{"formula": "ZB indium phosphide", "case": "defect pair of O replacing P and Si replacing In, charge 0, Cs symmetry, local vibrational mode: the 5th highest of 8, mostly of atoms other than the defect's O and Si, in a phonon gap", "xc": "r2SCAN", "remark": "its lab check passed, but had no case like this", "harm. freq. [cm^-1]": 286, "harmonic wavenumber after ¹⁶O → ¹⁸O isotopic substitution of the defect's oxygen [cm^-1]": 285, "harmonic wavenumber for ²⁸Si → ³⁰Si isotopic substitution at the Si atom of the defect [cm^-1]": 285}
{"formula": "LiF (lithium fluoride)", "sg": "Fm-3m", "case": "in shear on (001) along [110], other stresses relaxed", "xc": "HSE06 on r2SCAN geometries", "remark": "the same calculation in r2SCAN missed its lab check", "ideal shear strength (estimated at the r2SCAN peak strain) [GPa]": 9.65}
{"formula": "non-crystalline In–Ga–Zn oxide with [In]:[Ga]:[Zn] = 1:3:6", "case": "Ga atom (bonded to 4 O at 1.77 to 1.88 Å), defect-free, quenched sample 6", "xc": "r2SCAN with semicore states", "remark": "such values missed their lab check; a learned potential made the glass; the sign means little, as η is near 1", "⁷¹Ga quadrupole coupling constant (C_Q) [MHz]": -17.7}
{"formula": "monoclinic ZrO2(010) slab contacted on both sides by TiN(001)", "case": "Ti atom (bonded to 4 N at 2.04 to 2.14 Å and 1 O at 2.23 Å; 3.3 Å from the defect's centre; in the electrode's outer plane) at Al on N's site (2.4 Å into the monoclinic ZrO2(010) from the electrode's outer plane) in a stack", "xc": "LAK ΔSCF on r2SCAN geometries", "remark": "atoms' shifts narrowly missed their lab check; one small model of the interface; the stack has a lower, rebuilt form; includes a wider rearrangement of the stack; atoms move off their sites; the stack's own moments are left out", "XPS binding-energy shift of Ti 2p from the same atom's defect-free value [eV]": -0.38}
{"formula": "anatase (titanium dioxide)", "case": "Cr replacing Ti, charge -1, spin 3/2, about D2d symmetry, nucleus: Cr with 6 O at 1.97 to 1.98 Å, part of the defect and with the most spin", "xc": "DD-PBE0 on HSE06 geometries", "remark": "transition-metal guests' couplings missed their lab check; the orbital term is left out, and may be large", "A_iso(⁵³Cr) [MHz]": 30.7, "anisotropic hyperfine constant b of ⁵³Cr (A∥ = a + 2b) [MHz]": -0.15}
{"formula": "bare AlN(10-10)", "case": "etch step CF3I(g) → CF2 (on 1 Al) + F (on 1 Al) + I (on 1 Al), where the CF2 is held only through its F, with no bond from its C to the surface (CF3I breaking its C-I bond), 0.93 nm² cell", "xc": "RPBE//r2SCAN+rVV10", "remark": "not checked against measurements; a far lower form of the product probably exists", "E_rxn (product minus isolated reactants) [eV]": -0.02}
{"formula": "clean Ru(0001) surface", "case": "band of the rock of CH2 bonded to C and three Ru (one mode per cell) at the reacting site before the step Et* → CH2=CH2* + H* (earlier: Et is adsorbed alone), 1.0 nm² cell", "xc": "r2SCAN+rVV10", "remark": "such values missed their lab check in r2SCAN+rVV10", "harm. freq. [cm^-1]": 616, "harmonic wavenumber after deuteration (H → D) [cm^-1]": 462}
{"formula": "near-interface oxygen interstitial in SiO2/4H-SiC(1-100)", "case": "5.5 Å into the 4H-SiC from interface 2, bonded to 1 C + 1 Si at charge 0, bonded to 4 Si at charge -2, Fermi level at the VBM of 4H-SiC, against O2 molecules", "xc": "r2SCAN", "remark": "one site in one model; its depth differs with its charge; not checked against measurements", "formation energy (q = -2) [eV]": 5.33}
{"formula": "bare tetragonal W2N(001), of the β-Mo2N type", "case": "ordered monolayer of the phosphonic acid C8H19O3P (R-PO(OH)2 → RPO3H* + ½ H2, R = octyl), 3.64 molecules per nm², 2 per cell", "xc": "rev-vdW-DF2", "number of gauche defects in the tails [per cell]": 0, "average number of bonds to the surface [per molecule]": 2.5, "average O–W bond length (molecule–surface) [Å]": 2.20}
{"formula": "reaction Ni(Cp)* → Ni* + (Cp)* on Ni/Si-terminated NiSi(111) precovered with 10.4 O per nm²", "case": "1.16 nm² cell", "xc": "harmonic transition-state theory on rev-vdW-DF2", "remark": "this method missed its lab check on clean surfaces' barriers; the surface itself rearranges; the layer rearranges into a lower form than its reference; an adsorbed state may be short-lived; the layer has a lower arrangement that the search missed; the saddle has no imaginary mode on a rigid slab; counts from the reactant's rearranged layer; the top may be too high, as its layer is in a higher form than the reactant's; the search may have missed a lower arrangement of the layer; may include a further rebuilding of the surface", "base-10 logarithm of the forward reaction rate constant in s⁻¹ at 200 °C": 10.1, "base-10 logarithm of the forward reaction rate constant in s⁻¹ at 300 °C": 10.5, "base-10 logarithm of the forward reaction rate constant in s⁻¹ at 400 °C": 10.8}
{"formula": "diffusion of the interstitial N in bulk tetragonal MoSi2", "xc": "r2SCAN", "remark": "this method missed its lab check", "E_mig [eV]": 0.96}
{"formula": "hydroxylated α-cristobalite SiO2(101) (single silanols, 4.9 OH/nm²)", "case": "band of the bend of OH bonded to Si (mixed with the Si-O stretch of OH bonded to Si; one mode per cell) at the reacting site before the step La-O-H* + Hf(NMe2)4 → La-O-Hf(NMe2)3* + HNMe2 (earlier: LaCp3 binds at O-H and loses Cp as CpH, then H2O replaces the grafted group's Cp with OH, releasing CpH (twice)), 1.6 nm² cell", "xc": "rev-vdW-DF2", "remark": "not checked against measurements; other bonds also changed, which the equation doesn't show", "out-of-plane IR intensity per cell [km/mol]": 59}
{"formula": "surface reaction MoOCl3_ads → MoCl3_ads + O_ads on Mo(110) with 10.7 × 10¹⁴ cm⁻² of preadsorbed H", "case": "1.12 nm² cell", "xc": "harmonic transition-state theory on r2SCAN+rVV10//rev-vdW-DF2", "remark": "the same calculation in rev-vdW-DF2 missed its lab check on clean surfaces' barriers; may be too fast, as any rise to the separated fragments isn't counted", "log10 of the probability of reaction per impinging gas molecule at 300 °C, provided the layer does not block it": 0.0}
{"formula": "wurtzite gallium nitride", "case": "defect pair of Fe replacing Ga and Li replacing Ga, charge -2, Cs symmetry, atom: the defect's Li, with 4 N as neighbours", "xc": "r2SCAN", "highest local vibrational mode (LVM) frequency with only this atom allowed to move [cm^-1]": 481, "single-atom vibrational frequency along the axis of intermediate stiffness with all other atoms frozen [cm^-1]": 465, "Einstein wavenumber along the softest principal axis (all other atoms fixed) [cm^-1]": 449}
{"formula": "wurtzite-type GaN with calcium substituted on 8.33% and niobium on 4.17% of the cation sites", "case": "stress-free, one quasi-random Ga42Ca4Nb2N48 cell, lowest unconstrained path found for polarization reversal in 48 formula units", "xc": "r2SCAN", "remark": "not checked against measurements", "activation barrier for ferroelectric switching [meV per formula unit]": 91.8}
{"formula": "oxygen interstitial near the interface between monoclinic HfO2(001) and amorphous SiO2", "case": "5.1 Å into the monoclinic HfO2 from interface 2, bonded to 3 Hf + 1 O at charge +2, bonded to 3 Hf at charge -2, Fermi level at the VBM of monoclinic HfO2, against O2 molecules", "xc": "HISS", "remark": "one site in one model; not checked against measurements", "formation energy (q = +1) [eV]": 0.33}